r²SCAN+rVV10 run on MgCp2 adsorbed on bare monoclinic ZrO2(-111), molecular adsorbate, areal density 0.75 nm⁻² (remark: partly dissociated, with a bond stretched by over 18%) finished: largest change in C-C bond length on adsorption = -0.019 Å